Simulation summary

| compound | symmetry | case | functional | remark | result |
|---|---|---|---|---|---|
| GaHf₃Rh₆Zn₂ | #71 | - | PBEsol | - | polycrystalline longitudinal elastic wave velocity vl 4.603 km/s; S-wave velocity of the polycrystalline material 1.892 km/s; elastic Debye temperature θD 258.9 K |
| Au₄Si | #121 | - | LDA | - | average volume per atom 17.2 Å^3/atom |
| Al₂As₆Ga₅P | #160 | - | TM | doubtful: it includes the strain energy of another functional's geometry | ΔHf -0.34 eV per atom |
| Au₂CuNiSn₂ | #71 | +2.25% strain along the [001] axis, no transverse cell relaxation | PET-OMat-S (machine-learned potential) | - | strain energy per atom 4.664 meV per atom; stress along the uniaxial loading direction (positive for tension) 3.532 GPa |
| PtSi₂ | #225 | - | HSE06 | - | ΔHf -0.50 eV per atom |
| Al₃As₂P | #186 | - | PBEsol | without LO-TO splitting | highest phonon wavenumber at q = 0 (without LO–TO splitting) 446 1/cm |
| As₃PS₆ | #4 | - | rVV10 | - | average volume per atom 23.8 Å^3/atom |
| ordered Ba₀.₂₅Ca₀.₇₅Te | #221 | - | r2SCAN | - | me* 0.37 m₀ |
| lead diselenide (PbSe₂) | #140 | +1.5% strain along the [100] axis, no transverse cell relaxation | optB88-vdW | - | strain energy per atom 1.206 meV per atom; stress along the uniaxial loading direction (positive for tension) 0.879 GPa |
| Hf₆In₂Mo₃Tl | #65 | - | r2SCAN | - | ρ_calc 12.38 g/cm^3; mean nearest-neighbour (NN) spacing 2.914 Å; lattice parameter a 4.882 Å; cell length b 14.65 Å; unit-cell edge length c 6.722 Å; average distance from In to its 14 nearest neighbors 3.218 Å |
| niobium monocarbide (NbC) | #38 | - | rev-vdW-DF2 | - | N(E) within ~0.4 eV of EF 0.755 states/eV per atom |
| GaRuSr₂ | #160 | +1.5% biaxial strain parallel to (0001) | r2SCAN | - | average volume per atom 33.7 Å^3/atom |
| BaZn₃ | #123 | - | PBEsol | - | lowest q = 0 optical phonon frequency ν_opt (minus sign if imaginary) 75.55 1/cm |
| Cs2Ag2SiC3 | Pmm2 | - | r2SCAN+D3(BJ) | doubtful: the cell and its end members may not have kept one structure | alloy formation enthalpy from the P42/mmc parent compounds CsAgC₂ and CsAgSi₂ 138.3 meV per atom |
| CSc₂TiZn | #123 | - | PBEsol | - | N(E) within ~0.2 eV of EF 0.798 states/eV per atom; G_Hill 87.79 GPa; E_Hill 210.6 GPa; single-crystal elastic constant C11 247.8 GPa; single-crystal elastic constant C12 28.03 GPa; single-crystal elastic constant C13 57.99 GPa |
| SrCaMg4Al2Sn2 | Amm2 | - | PBEsol | without LO-TO splitting | highest phonon wavenumber at q = 0 (without LO–TO splitting) 323 1/cm |
| As₂Br₂O₆Ti | #147 | - | rVV10 | - | ΔHf -1.53 eV per atom |
| ordered Cd₀.₅Zn₀.₅Te | #26 | +1.5% shear, axes [100] and [001] | HSE06 | - | calculated lowest direct band-gap energy E_dir 1.809 eV |
| MgPt₂Ta | #123 | - | PET-OMat-S (machine-learned potential) | - | lowest q = 0 optical phonon frequency ν_opt (minus sign if imaginary) 85.86 1/cm |
| ordered Ba₁.₅Sr₀.₅TeBr₂ | #6 | - | GLLB-SC | doubtful | me* 0.65 m₀ |
| Pb4Se3S5 | Cm | - | rSCAN | - | calculated bandgap energy 0.00 eV |
| Be₃MgSe₄ | #215 | - | LDA | - | polycrystalline longitudinal elastic wave velocity vl 5.445 km/s; S-wave velocity of the polycrystalline material 2.962 km/s; elastic Debye temperature θD 371.2 K |
| H₂Mg₂O₃ | #164 | uniaxial strain ∥ [11-20]: -3% | HSE06+D3 | - | lowest q = 0 optical phonon frequency ν_opt (minus sign if imaginary) 149.7 1/cm |
| P₂Si₂TaV | #99 | - | HSE06 | without LO-TO splitting | highest phonon wavenumber at q = 0 (without LO–TO splitting) 514 1/cm |
| Au₃PdZr₂ | #99 | - | r2SCAN | - | N(E) within ~0.2 eV of EF 0.384 states/eV per atom |
| Ni₅Ti | #65 | uniaxial strain ∥ [001]: -2% | PBEsol | without LO-TO splitting | highest phonon wavenumber at q = 0 (without LO–TO splitting) 288 1/cm |
| AuCoPSr₂ | #123 | - | r2SCAN-L | - | ΔHf -0.52 eV per atom |
| Cd₂S₂TeZn | #44 | - | GW (G0W0@PBEsol) | - | calculated bandgap energy 1.16 eV |
| ordered AuGaSe₁.₅S₀.₅ | #6 | - | LDA | - | calculated lowest direct band-gap energy E_dir 1.647 eV |
| CdEu₄STe₄ | #160 | - | LDA+U | - | max. atomic spin moment ms 6.752 Bohr magnetons |
| ordered Sn₀.₅Ge₀.₅ | #53 | uniaxial strain ∥ [010]: +1% | r2SCAN+D3(BJ) | - | N(E) within ~0.2 eV of EF 0.071 states/eV per atom; strain energy per atom 0.830 meV per atom; stress along the uniaxial loading direction (positive for tension) 0.889 GPa |
| TiPt2S3Se3 | P3m1 | -4.5% biaxial strain in the (0001) plane, other dimensions held | rev-vdW-DF2 | - | calculated bandgap energy 0.00 eV |